* ordered Ba$_{0.5}$Sr$_{0.5}$Rh$_2$Ge$_2$ [C2/m], $\mathrm{Rh_{i}}^{0}$ center, calculated in a cell of 30 atoms: DFT (PBEsol) greatest distance moved by any host atom 0.501 Å